First-principles data

crystal  case  method  remark  largest harmonic wavenumber [cm^-1]
Mn(OH)2(H2O)4⁺ (aq)  octahedral coordination, spin multiplicity 5  B3LYP-D4/C-PCM with no outer waters  -  3822
aqueous [Sn(C2H8NO)(OH)(H2O)3]²⁺  roughly square pyramidal, singlet, ligand bound by 1 alcohol OH, protonated at amine N and coordinated alcohol O; ligand, in any protonation state: ethanolamine  B3LYP-D4/C-PCM with no outer waters  -  3845
[Ag(SO4)(H2O)3]⁻ anion in water  distorted tetrahedral, singlet, ligand bound by 1 sulfuryl O; ligand, in any protonation state: sulfate  B3LYP-D4/C-PCM with no outer waters  a structure keeps a stray imaginary mode  3829
[Sn(C3H2O4)(H2O)2] dissolved in water  distorted seesaw, singlet, ligand bound by 2 carboxyl O; ligand, in any protonation state: malonate  B3LYP-D4/C-PCM with no outer waters  -  3836